Task: estimate the ωB97M-V//ωB97X-D3(BJ) result for gaseous RuOCl4 (name: tetrachlorooxoruthenium) (remark: not checked against measurements; unsure, as CCSD(T) disagrees).
Answer: vertical electron affinity 4.04 eV and anion vertical detachment energy 5.14 eV

Q: What does B2GP-PLYP-D3(BJ)//ωB97X-D3(BJ) give for gaseous CF2ClI (name: chlorodifluoroiodomethane) (remark: not checked against measurements)?
A: The vertical electron affinity is 0.18 eV, the adiabatic electron affinity is 1.43 eV and the anion vertical detachment energy is 2.71 eV.

Task: estimate the ωB97M-V//ωB97X-D3(BJ) result for gaseous Si(SiH3)Cl (name: chloro(silyl)silicon) (remark: not checked against measurements).
Answer: vertical electron affinity 1.32 eV, adiabatic electron affinity 1.56 eV and anion vertical detachment energy 1.74 eV

Task: estimate the CCSD(T)//ωB97X-D3(BJ) result for gaseous Pd(O2CH) (name: (formato)palladium) (remark: not checked against measurements; lacks the spin-orbit correction).
Answer: vertical electron affinity 1.07 eV